DFT results

With RPBE, we obtain for an ordered substitutional alloy with In occupying 1/2 of the Ga sites in GaN [P6_3mc] (wurtzite phase, neutral GaInN2 cell with P3m1 symmetry, In ordered in complete (0001) layers, under uniaxial tensile stress along [0001]) a true tensile stress (at 1% tensile strain) of 2.34 GPa, a true tensile stress (at 2.5% tensile strain) of 5.80 GPa, a true tensile stress (at 5% tensile strain) of 11.4 GPa, a true tensile stress (at 7.5% tensile strain) of 16.3 GPa, a true tensile stress (at 10% tensile strain) of 20.1 GPa and a true tensile stress (at 12.5% tensile strain) of 22.4 GPa.
Calculations on the product complex of the gas-phase silylation Nb(CH3O)5 + SiH4 → Nb(CH3O)4(SiH3) + CH3OH (singlet) with PBE0-D3(BJ)//ωB97X-D3(BJ) (remark: not checked against measurements) yield an enthalpy at 298 K relative to the separated reactants of 61.4 kJ/mol.
With ωB97M-V//r2SCAN+rVV10, we obtain for SiH2(NEt2)2 adsorbed on Si(100)-(2×1), with one F on each dimer atom (not dissociated, surface concentration 0.42E14 cm-2) (remark: not checked against measurements) an adsorption energy (negative if bound) of -0.69 eV.
Calculations on the elementary step *Al(Me-amd)(C2H5) → *Al(Me-amd) + *C2H5 over Al/Ni-terminated NiAl(110) (Me-amd: N,N'-dimethylacetamidinate) with r2SCAN+rVV10//rev-vdW-DF2 (remark: the same calculation in rev-vdW-DF2 missed its lab check) yield an activation barrier from the adsorbed reactant of 0.86 eV.